Simulation summary

## YSc$_{2}$Zr$_{2}$N$_{5}$(101) slab (C2/m)
DFT-r2SCAN results
work function Φ: 1.86 eV

## LaPd$_{2}$Cd$_{3}$(21$\bar{3}$1) slab (P6/mmm)
DFT-r2SCAN results
work function Φ: 3.69 eV

## CaCo$_{2}$Zn$_{2}$(213) slab (I4/mmm)
DFT-r2SCAN results
work function Φ: 3.33 eV

## NbCuSi(013) slab (Pnma)
DFT-r2SCAN results
work function Φ: 4.44 eV

## PdPtSi(30$\bar{3}$2) slab (P$\bar{6}$2m)
DFT-r2SCAN results
work function Φ: 4.93 eV

## CsNb$_{3}$Se$_{3}$(10$\bar{2}$) slab (P2$_{1}$/m)
DFT-r2SCAN results
work function Φ: 3.60 eV

## ordered Hf$_{0.5}$Zr$_{0.5}$(11$\bar{2}$0) slab (P$\bar{6}$m2)
DFT-r2SCAN results
work function Φ: 3.08 eV

## Sc$_{4}$TiTaMo$_{4}$C$_{10}$(10$\bar{1}$4) slab (R$\bar{3}$m)
DFT-r2SCAN results
work function Φ: 3.78 eV

## V3W6Mo2 (C2/m), (710) surface
DFT-r2SCAN results
work function Φ: 4.46 eV

## NiCu$_{2}$Al$_{6}$(103) slab (I4/mmm), spin-unpolarized
DFT-r2SCAN results
work function Φ: 4.31 eV

## Mn$_{3}$Ni$_{2}$Zn(0001) slab (P$\bar{3}$m1)
DFT-r2SCAN results
work function Φ: 3.98 eV

## Ba$_{3}$N(11$\bar{2}$0) slab (P6$_{3}$/mcm)
r2SCAN+rVV10 results
work function Φ: 2.47 eV